First-principles data

Au2CuSn (P4/mmm) by PBEsol → formation energy -0.02 eV per atom
Zr3AlTe (Cmcm) by r2SCAN → formation energy -0.47 eV per atom
Mg2Al intermetallic (Pnma, orthorhombic) by revTPSS → formation energy 0.05 eV per atom
CaRuFeP2 (calcium ruthenium iron phosphide) (I-4m2, tetragonal) by LDA → formation energy -0.99 eV per atom
CsRbNiI5 (cesium rubidium nickel iodide) (Imm2, orthorhombic) by PET-OMat-S (machine-learned potential) → formation energy -0.94 eV per atom
MoAu7 intermetallic (P-6m2, hexagonal) by HSE06 → formation energy 0.30 eV per atom
Ti3NbFe2 intermetallic (P4/mmm, tetragonal) by SevenNet-0 (machine-learned potential) → formation energy -0.28 eV per atom
potassium hexafluoroaluminate (K3AlF6) (I4/m, tetragonal) by rev-vdW-DF2 (remark: doubtful: it includes the strain energy of another functional's geometry) → formation energy -3.27 eV per atom; vs lab value: K3AlF6 (I41/a): formation enthalpy -795 kcal/mol (298 K)
YbAg2 intermetallic (Fd-3m, cubic) by TPSS (remark: doubtful: it includes the strain energy of another functional's geometry) → formation energy -0.33 eV per atom
Mg3Zn3Se5Te (P3m1, trigonal) by HSE06 (remark: doubtful: it includes the strain energy of another functional's geometry) → formation energy -1.08 eV per atom
MoReIrGe (molybdenum rhenium iridium germanide) (F-43m, cubic) by rev-vdW-DF2 → formation energy 0.25 eV per atom
TaNb2WTe8 (tantalum niobium tungsten telluride) (Imm2, orthorhombic) by rVV10 → formation energy -0.23 eV per atom
Ni3AgCu2Al2 intermetallic (Pmmm, orthorhombic) by MACE-MPA-0 (machine-learned potential) → formation energy -0.27 eV per atom
Ti2SiGeO8 (I-4m2, tetragonal) by MACE-MPA-0+D3(BJ) (machine-learned potential) → formation energy -2.67 eV per atom
MgZnHg2SeTe3 (Aem2, orthorhombic) by r2SCAN → formation energy -0.55 eV per atom
Ag2HgSnS2Se2 (P1, triclinic), P1 order with 67% unlike pairs by PBEsol → formation energy -0.20 eV per atom